DFT results

When LiZrNiIn (space group P4/nmm) is calculated with PBEsol, the bulk elastic modulus is 83 GPa.